DFT results

[DFT (PBE)] K2TaNbO6 (space group P4/mmm), neutral O vacancy (next to 2 Nb), 30-atom cell, from the pure elements (remark: doubtful: it includes the strain energy of another functional's geometry): formation energy = 5.3 eV
[r2SCAN meta-GGA] monoclinic Zn₃CdO₄ (space group Cm), V_Cd× defect (site 2 of 2), 32-atom supercell, referenced to the pure elements (remark: doubtful: it includes the strain energy of another functional's geometry): formation energy = 5.3 eV
[PET-OMat-S+D3(BJ) (machine-learned potential)] WSe2 (space group P63/mmc), neutral Se vacancy, under -3% of biaxial strain in the (0001) plane, 24-atom cell, Se-rich: formation energy = 3.0 eV
[DFT (PBEsol)] rhombohedral Si₂CGe (space group R3m), Ge_Si× defect (next to 4 C), 32-atom supercell, referenced to the pure elements: formation energy = 0.8 eV
[SevenNet-0 (machine-learned potential)] monoclinic Ti₃HfO₈ (space group Cm), V_O× defect (site 4 of 8), 36-atom supercell, referenced to the pure elements: formation energy = 5.4 eV
[DFT-LDA] trigonal zirconium(IV) telluride (space group P3̄m1), Hᵢ× defect, biaxially strained by -0.75% in the (0001) plane, supercell of 27 atoms, zirconium-rich (remark: doubtful: it includes the strain energy of another functional's geometry): formation energy = 0.2 eV
[DFT (PBEsol)] orthorhombic TiHfSi₄ (space group Amm2), Ti_Hf× defect, 30-atom supercell, referenced to the pure elements: formation energy = 0.1 eV
[PET-MAD-S 1.6 (machine-learned potential)] rhombohedral AgZr (space group R3̄m), V_Zr× defect, Zr-rich environment, 32 atoms per supercell: formation energy = 0.9 eV
[SevenNet-l3i5 (machine-learned potential)] In3GaN4 (space group P3m1), neutral Ga interstitial, 32-atom cell, from the pure elements: formation energy = 3.7 eV
[DFT (PBEsol)] trigonal Zn₄Mg₂S₃Te₃ (space group P3m1), V_Mg× defect (site 2 of 2), 36-atom supercell, referenced to the pure elements: formation energy = 4.2 eV
[DFT-LDA] trigonal SnZrS₃Se (space group P3m1), S_Sn× defect, 24-atom supercell, referenced to the pure elements (remark: doubtful: it includes the strain energy of another functional's geometry): formation energy = 2.7 eV
[PET-OMat-S (machine-learned potential)] MgI2, neutral Mg vacancy in a sheet, 36-atom cell, I-rich: formation energy = 1.0 eV
[DFT-LDA] tetragonal ZrHfSi₂O₈ (space group I4̄m2), Hf_Si× defect (site 2 of 2), 36-atom supercell, referenced to the pure elements (remark: doubtful: it includes the strain energy of another functional's geometry): formation energy = 0.5 eV
[WC] trigonal Al₂InN₃ (space group P3m1), V_Al× defect (site 4 of 4), 48-atom supercell, referenced to the pure elements (remark: doubtful: it includes the strain energy of another functional's geometry): formation energy = 8.2 eV
[DFT-LDA] trigonal Bi₃Te₂Se (space group P3m1), Se_Bi× defect (site 6 of 6), 36-atom supercell, referenced to the pure elements (remark: doubtful: it includes the strain energy of another functional's geometry): formation energy = 0.0 eV
[r2SCAN+rVV10] hexagonal WNbSe₄ (space group P6̄m2), Nb_W× defect, 24-atom supercell, referenced to the pure elements: formation energy = -1.2 eV